Computed values

When the lutetium lithium gallium sulfide LuLi$_{2}$GaS$_{4}$ (I-4) is calculated with PET-OMat-S (machine-learned potential), the G$_{VRH}$ is 13.97 GPa, the polycrystalline Young's modulus (Hill) is 37.35 GPa, the C11 is 49.85 GPa, the C12 is 29.14 GPa, the C13 is 33.39 GPa and the C33 is 53.09 GPa.
When Ta$_{4}$Nb$_{4}$MnFe intermetallic (Cmmm) is calculated with PET-OMat-S (machine-learned potential), the G$_{VRH}$ is 44.43 GPa, the polycrystalline Young's modulus (Hill) is 123.9 GPa, the highest Gamma-point phonon wavenumber of the calculated cell is 242.4 cm^-1, the mixing enthalpy with respect to I4/mmm Ta$_{2}$Nb$_{2}$Mn and I4/mmm Ta$_{2}$Nb$_{2}$Fe is 2.966 meV atom⁻¹, the ν$_{VRH}$ is 0.394 and the longitudinal sound speed in the polycrystalline material is 4.603 km/s.
We ran Stillinger-Weber (force field) on ordered CdS$_{0.2}$Se$_{0.8}$ (I-4) and found that its G$_{VRH}$ is 33.05 GPa, its polycrystalline Young's modulus (Hill) is 82.60 GPa, its C11 is 94.95 GPa, its C12 is 33.07 GPa, its C13 is 36.86 GPa and its C33 is 91.19 GPa.
We ran PBEsol on K$_{2}$H$_{2}$S (C2/c) and found that its G$_{VRH}$ is 8.95 GPa, its polycrystalline Young's modulus (Hill) is 23.53 GPa, its ν$_{VRH}$ is 0.315, its longitudinal sound speed in the polycrystalline material is 4.173 km/s and its transverse elastic wave velocity in the polycrystal is 2.170 km/s.
When the barium indium oxide Ba$_{3}$InO (Pm-3m) is calculated with SevenNet-0 (machine-learned potential), the G$_{VRH}$ is 15.16 GPa, the polycrystalline Young's modulus (Hill) is 40.61 GPa, the C11 is 61.74 GPa, the C12 is 32.19 GPa, the C44 is 15.43 GPa and the ν$_{VRH}$ is 0.339.
When Ga$_{2}$AlBAs$_{4}$ (R3m) is calculated with PBEsol, the G$_{VRH}$ is 46.45 GPa, the polycrystalline Young's modulus (Hill) is 116.5 GPa, the C11 is 139.5 GPa, the C12 is 47.32 GPa, the C13 is 40.07 GPa and the C33 is 177.5 GPa.
When the rubidium thallium indium oxide Rb$_{3}$Tl$_{2}$InO$_{6}$ (C2/m) is calculated with MACE-MPA-0 (machine-learned potential), the G$_{VRH}$ is 28.91 GPa, the polycrystalline Young's modulus (Hill) is 76.32 GPa, the ν$_{VRH}$ is 0.320, the longitudinal sound speed in the polycrystalline material is 3.918 km/s, the transverse elastic wave velocity in the polycrystal is 2.016 km/s and the Debye temperature from elastic wave velocities is 261.2 K.
When CaLa$_{2}$Hg$_{3}$ intermetallic (P4/mmm) is calculated with SevenNet-0 (machine-learned potential), the G$_{VRH}$ is 9.65 GPa, the polycrystalline Young's modulus (Hill) is 26.91 GPa, the C11 is 50.34 GPa, the C12 is 39.51 GPa, the C13 is 38.01 GPa and the C33 is 52.17 GPa.
When At$_{2}$I (C2) is calculated with rVV10, the G$_{VRH}$ is 5.30 GPa, the polycrystalline Young's modulus (Hill) is 14.20 GPa and the ν$_{VRH}$ is 0.339.
When ordered Ta$_{0.75}$Nb$_{0.25}$As$_{0.5}$P$_{0.5}$ (Cm) is calculated with PET-MAD-S 1.6 (machine-learned potential), the G$_{VRH}$ is 101.6 GPa, the polycrystalline Young's modulus (Hill) is 252.5 GPa, the highest Gamma-point phonon wavenumber of the calculated cell is 391.4 cm^-1, the mixing enthalpy with respect to Cm Nb$_{2}$AsP and Cm Ta$_{2}$AsP is -1.106 meV atom⁻¹, the ν$_{VRH}$ is 0.243 and the longitudinal sound speed in the polycrystalline material is 5.313 km/s.
When the indium gallium aluminum arsenide In$_{3}$Ga$_{2}$Al$_{2}$As$_{7}$ (I-4m2) is calculated with PET-OMAD-S (machine-learned potential), the G$_{VRH}$ is 29.74 GPa, the polycrystalline Young's modulus (Hill) is 76.47 GPa, the C11 is 107.0 GPa, the C12 is 25.55 GPa, the C13 is 46.21 GPa and the C33 is 85.57 GPa.
We ran PET-OMat-S (machine-learned potential) on the sodium lithium aluminum iodide Na$_{2}$LiAlI$_{4}$ (I4/mmm) and found that its G$_{VRH}$ is 8.49 GPa, its polycrystalline Young's modulus (Hill) is 21.48 GPa, its C11 is 31.07 GPa, its C12 is 5.45 GPa, its C13 is 7.68 GPa and its C33 is 33.82 GPa.